First-principles data

[HSE06] monoclinic La3Rh4Ga2 (C2/m): density of states N(E) averaged over approximately EF ± 0.4 eV = 0.490 states/eV per atom
[PBEsol] monoclinic Pt5PdCu6 (P2/m), Ag_Pt (next to 8 Cu and 4 Pt), 1 in every 10 substituted: density of states N(E) averaged over approximately EF ± 0.4 eV = 0.931 states/eV per atom
[PBEsol] tetragonal Ti2Mn2IrCoGe2 (P-4m2), Au_Co, 1 in every 4 substituted: density of states N(E) averaged over approximately EF ± 0.4 eV = 0.430 states/eV per atom, spin polarization ratio near the Fermi energy = 17.86 %, total spin moment ms of the cell = 1.933 μB, maximum site-projected spin moment = 0.478 μB
[optPBE-vdW] brownmillerite Ca2MnAlO5, Cl_O (next to 2 Al), 1 in every 20 substituted: density of states N(E) averaged over approximately EF ± 0.4 eV = 0.067 states/eV per atom, spin polarization ratio near the Fermi energy = 14.58 %, total spin moment ms of the cell = 16.94 μB, maximum site-projected spin moment = 3.771 μB
[r2SCAN] tetragonal LaIrSiN (P4/nmm), C_N, 1 in every 8 substituted: density of states N(E) averaged over approximately EF ± 0.4 eV = 0.298 states/eV per atom
[LDA] orthorhombic NiZn6 (Cmcm), Cd_Zn (next to 2 Ni and 7 Zn), 1 in every 24 substituted: density of states N(E) averaged over approximately EF ± 0.4 eV = 0.266 states/eV per atom
[HSE12s] 1T-zirconium ditelluride (P-3m1): density of states N(E) averaged over approximately EF ± 0.4 eV = 0.170 states/eV per atom
[LDA] TaWGe2Si2 (P4/mmm), neutral Si-on-Ge antisite, 24-atom cell: density of states N(E) averaged over approximately EF ± 0.4 eV = 0.252 states/eV per atom
[HISS] Zr3GeN (Cmcm), Hf substituting for Zr (14-fold site), 1 in 18: density of states N(E) averaged over approximately EF ± 0.4 eV = 0.331 states/eV per atom
[PBEsol] A15 niobium-germanium, Li_Nb, 1 in every 24 substituted: density of states N(E) averaged over approximately EF ± 0.4 eV = 0.937 states/eV per atom
[PBEsol] Y2AgSn (P4/mmm), Cu substituting for Ag, 1 in 8: density of states N(E) averaged over approximately EF ± 0.4 eV = 0.777 states/eV per atom, spin polarization ratio near the Fermi energy = 4.31 %, total spin moment ms of the cell = 2.535 μB, maximum site-projected spin moment = 0.102 μB
[r2SCAN+D3(BJ)] HfZrTiTe6 (P3m1), Y substituting for Hf, 1 in 4: density of states N(E) averaged over approximately EF ± 0.4 eV = 0.308 states/eV per atom
[rMS-RPBEl] hexagonal Ti6Cd2P (P-62m): density of states N(E) averaged over approximately EF ± 0.4 eV = 1.295 states/eV per atom
[PBEsol+D3(BJ)] cubic selenium (Pm-3m): density of states N(E) averaged over approximately EF ± 0.4 eV = 0.525 states/eV per atom
[LDA] Rh3NiAl6 (P3m1), neutral Rh vacancy (site 2 of 3), 30-atom cell: density of states N(E) averaged over approximately EF ± 0.4 eV = 0.447 states/eV per atom
[PBEsol] trigonal RuCu8Al3 (P3m1): density of states N(E) averaged over approximately EF ± 0.4 eV = 0.370 states/eV per atom, elastic tensor component C11 = 273.6 GPa, elastic tensor component C12 = 119.8 GPa, elastic tensor component C13 = 90.30 GPa, elastic tensor component C33 = 310.4 GPa, elastic tensor component C44 = 31.84 GPa